Computed values

- 1T-TiSe2 [P-3m1], P substituting for Se, 5.56% P: TPSS density of states within about 0.4 eV of the Fermi level 0.288 states/eV per atom
- AlAgMn2 [P4/mmm, no. 123]: GGA-PBE (remark: not the ground state) density of states within about 0.4 eV of the Fermi level 0.795 states/eV per atom, spin polarisation near the Fermi level -49.09 %, largest spin moment on one atom 2.971 μB
- AlGaMo6 [Pm-3, no. 200], Zn substituting for Ga, 1-in-4 replacement: GGA-PBEsol density of states within about 0.4 eV of the Fermi level 0.427 states/eV per atom
- Ni3Sn [P63/mmc], Al substituting for Sn, 1 in 6: GGA-PBEsol density of states within about 0.4 eV of the Fermi level 0.758 states/eV per atom